Computed values

Hf2IrPdSi2 (Pmc21) / HSE / mean density of states in a window of roughly ±0.4 eV centred on EF 0.383 states/eV per atom